amorphous InGaZnO4 of low density (5.24 g/cm³), O atom (neighbours Ga at 1.77 Å (which has 4 O), Zn at 1.96 Å (4 O), Zn at 1.97 Å (4 O); 2.96 Å from the defect) at an O vacancy holding one H (charge +1; as H on metal; the missing O was bonded to 2 Ga and 1 Zn; nearest metals Ga at 1.8 Å, Zn at 2.0 Å, Ga at 2.7 Å, Zn at 3.1 Å and Zn at 3.6 Å) by HSE06 on r2SCAN geometries (remark: such values missed their lab check; a learned potential made the glass; the sign means little, as η is near 1) → electric quadrupole coupling constant C_Q of the O-17 nucleus -4.73 MHz, electric-field-gradient (EFG) asymmetry η 0.95